Computed values

BaCu₄P₂ in No. 12 by r2SCAN+SOC → formation energy -0.49 eV per atom
CdSiSb₂ in No. 122 by r²SCAN → formation energy 0.02 eV per atom
CsKIn₃ in No. 139 by GGA-PBEsol → formation energy -0.15 eV per atom
MnNb₂S₆ in No. 12 by r²SCAN (remark: not the ground state; doubtful: it includes the strain energy of another functional's geometry) → formation energy -1.04 eV per atom
Z-phase TaCrN in P4/nmm by r²SCAN → formation energy -0.81 eV per atom
tetragonal Cr₂B by GGA-PBEsol → formation energy -0.42 eV per atom
Hf3Co in Cmcm by r²SCAN → formation energy -0.16 eV per atom
Ga₄AlBN₄BiSb in No. 8 by HSE (remark: doubtful: it includes the strain energy of another functional's geometry) → formation energy 0.03 eV per atom
stannite Cu₂HgGeTe₄ in No. 121 by SevenNet-l3i5 (machine-learned potential) → formation energy -0.13 eV per atom
CsAgTeS3 in P21/c by MACE-MPA-0 (machine-learned potential) → formation energy -0.44 eV per atom
SrMg₅S₆ in No. 12 by HSE → formation energy -1.63 eV per atom
V₅MoFe₄ in No. 123 by MACE-MPA-0 (machine-learned potential) → formation energy -0.11 eV per atom
AgAu₂Sn in No. 36 by SG4 (remark: doubtful: it includes the strain energy of another functional's geometry) → formation energy -0.03 eV per atom
BaInTeO₆ in No. 149 by GGA-PBEsol → formation energy -1.58 eV per atom
InGa₃Se₄ in No. 10, two-dimensional structure, 1 layer thick by r2SCAN+D3(BJ) → formation energy -0.61 eV per atom
TaNb₂Mo₉ in No. 71 by r2SCAN+SOC (remark: doubtful: it includes the strain energy of another functional's geometry) → formation energy -0.10 eV per atom